Simulation summary

| formula | space group | case | method | result |
|---|---|---|---|---|
| Ga5N2P3(100) slab | Imm2, orthorhombic | 3.6 Å film | r2SCAN+D3(BJ) | electron affinity χ 3.47 eV |
| Au2Cu3InSn6 | R-3, rhombohedral | - | PBEsol | incompressibility 79 GPa |